Computed values

- silver (Fm$\bar{3}$m), free-standing [100] nanowire (d = 0.57 nm), 6 atoms in one repeat length: r2SCAN mean relative bond-length change Δd/d$_{0}$ on relaxing the ideal bulk-truncated structure -3.4 %, max. NW cross-sectional width (nucleus to nucleus) 4.1 Å
- amorphous HfO$_{2}$ with 6.7 OH/nm², reaction O-H* + HfCp2Cl2 → O-Hf(C5H5)2Cl* + HCl (HfCp2Cl2 = dichlorobis(cyclopentadienyl)hafnium) at a full inhibitor layer of bis(dimethylamino)dimethylsilane (bound by SiMe2(NMe2)2 + H* → SiC4H12N* + C2H7N; 1.7 per nm²), less one molecule per cell,, 1.19 nm² supercell, gas pressure 10 Pa: transition-state theory on HSE06-D3(BJ)//r2SCAN+rVV10 (remark: not checked against measurements; from a constrained structure, not a true saddle; one patch of a glass that a learned potential made; with estimated vibrations) Arrhenius activation energy of the reaction from the adsorbed state at 250 °C 1.46 eV, log10 k$_{fwd}$ (k$_{fwd}$ in s⁻¹, adsorbed reactant) at 250 °C -0.6, log10 of the fraction of impinging molecules that react at 250 °C -3.9
- gas-phase dissociative ionization e⁻ + SiCl2(py) → SiCl(py) + Cl⁺ + 2 e⁻, py: pyridine: PBE0-D3(BJ)//ωB97X-D3(BJ) (remark: not checked against measurements) thermochemical threshold E$_{th}$(0 K) 16.96 eV
- silicon-I, divacancy (V2) (V$_\text{Si}$–V$_\text{Si}$), charge -1, spin 1/2, about Cs symmetry, nucleus: Si with 4 Si at 2.36 to 2.40 Å, 4.32 Å from the atom with the most spin, mean of 2 alike: HSE06 (remark: the ground state is unsure; may not be the lowest state of this charge; may be spin-contaminated; not the lowest state that a search found; the isotropic part lacks core polarization) ²⁹Si A-tensor principal component of least magnitude -26.6 MHz, median-magnitude eigenvalue of A(²⁹Si) -27.6 MHz, largest-magnitude principal component of A(²⁹Si) -40.0 MHz